Computed values

Task: estimate the rev-vdW-DF2 result for the reaction Mo(N(CH3)2)4* + H* → Mo(N(CH3)2)3* + HN(CH3)2* on Si-terminated hexagonal MoSi2(10-11) (remark: this method missed its lab check; only an estimate, as no saddle converged; further bonds break past the saddle).
Answer: energy barrier measured from the isolated adsorbed reactants 1.03 eV

Q: What does r2SCAN+rVV10//rev-vdW-DF2 give for the reaction Ir(MeCp)(cod)* + O* → Ir(cod)* + cyclo[C(CH3)CH(O)CHCHCH]* on Ir(100) (cod: 1,5-cyclooctadiene) (remark: the same calculation in rev-vdW-DF2 missed its lab check; the path may rise further; only an estimate, as no saddle converged; the top lies below the separated reactants or products)?
A: The energy barrier measured from the isolated adsorbed reactants is -0.17 eV.

Task: estimate the rev-vdW-DF2 result for the reaction of adsorbed RhCl(PF₃)₂ with adsorbed B to give adsorbed Rh(PF₃)₂ and adsorbed BCl on Rh(111) pre-covered with 23.5 B atoms per nm² (1.57 nm² surface supercell) (remark: this method missed its lab check on clean surfaces' barriers; the surface itself rearranges; a bond is so stretched that an adsorbate may be little more than its pieces; the layer rearranges into a higher form than its reference, and a lower one may exist; it may split as it lands; the layer has a lower arrangement that the search missed; the barrier may be far too high, as the path may not begin at the reactant's lowest pose; the search may have missed a lower arrangement of the layer).
Answer: energy barrier measured from the isolated adsorbed reactants 1.33 eV

Q: What does optB88-vdW//rev-vdW-DF2 give for the reaction Ni(tmeda)Cl* + Al(CH3)3Cl* → Ni(tmeda)(CH3)Cl* + Al(CH3)2Cl* on Al/Ni-terminated NiAl(110) (tmeda: tetramethylethylenediamine) (remark: the same calculation in rev-vdW-DF2 missed its lab check; a lower minimum lies just before the saddle; only an estimate, as no saddle converged; further bonds break past the saddle)?
A: The energy barrier measured from the isolated adsorbed reactants is 0.93 eV.

Q: What does RPBE//rev-vdW-DF2 give for the reaction Al(CH₃)₂* + ZrF₄* → Al(CH₃)₂F* + ZrF₃* on D0₂₃-structured ZrAl₃(110) with Al termination (remark: the saddle has no imaginary mode on a rigid slab)?
A: The energy barrier measured from the isolated adsorbed reactants is 0.60 eV.

Task: estimate the rev-vdW-DF2 result for Al(CH₃)₃* + CuCl* → Al(CH₃)₃Cl* + Cu* on Al/Cu-terminated η2-CuAl(001) (b < c < a setting) (remark: this method missed its lab check; only an estimate, as no saddle converged; further bonds break past the saddle).
Answer: energy barrier measured from the isolated adsorbed reactants 0.70 eV

Q: What does rev-vdW-DF2 give for the reaction Ru(cymene)(chd)* + O* → Ru(chd)* + cyclo[C(CH(CH3)2)CH(O)CHC(CH3)CHCH]* on Ru(0001) precovered with 5.0 O per nm² (1.59 nm² cell, chd: 1,3-cyclohexadiene, cymene: p-cymene) (remark: this method missed its lab check on clean surfaces' barriers; only an estimate, as no saddle converged)?
A: The energy barrier measured from the isolated adsorbed reactants is 1.67 eV.

Task: estimate the RPBE//rev-vdW-DF2 result for the reaction CoCl2* + Al* → AlCl* + CoCl* on Al/Co-terminated CoAl(110) precovered with 14.3 Al per nm² (0.91 nm² surface supercell) (remark: an adsorbed state may be short-lived; it may split as it lands; the barrier may be too low, as DFT didn't follow the whole path; DFT didn't follow the whole path).
Answer: energy barrier measured from the isolated adsorbed reactants 0.12 eV

Q: What does rev-vdW-DF2 give for the surface reaction Al(CH₃)₃F(ads) + PtF₅(ads) → Al(CH₃)₂F(ads) + Pt(CH₃)F₅(ads) on Pt(111) (remark: this method missed its lab check; a bond is so stretched that an adsorbate may be little more than its pieces; a lower minimum lies just before the saddle; only an estimate, as no saddle converged)?
A: The energy barrier measured from the isolated adsorbed reactants is 1.10 eV.

Task: estimate the rev-vdW-DF2 result for the reaction SiN(CH3)2* + H* → HN(CH3)2* + Si* on Si/Ti-terminated Ti5Si3(0001) (remark: this method missed its lab check; the program warned about an electronic state; the saddle is only one stage's, and another may be higher; a much lower path may exist; DFT didn't follow the whole path).
Answer: energy barrier measured from the isolated adsorbed reactants 2.37 eV